crystal  space group  functional  high-energy cut-off of the phonon spectrum [meV]
Co3 Ni1 Si8  Pm-3m  DFT-r2SCAN  52
Ir1 Ni1 Zn2  P4/mmm  PBEsol + SOC  36